Crystal & System & Method & Remark & ¹⁷O quadrupole coupling constant (C_Q) [MHz] \\
\hline
underdense amorphous InGaZnO4 of density 4.75 g/cm³ & O atom (bonded to 1 In, 2 Ga and 1 Zn at 1.84 to 2.35 Å), undefected host, quenched structure no. 6 & HSE06 on r2SCAN geometries & such values missed their lab check; a learned potential made the glass & -3.67 \\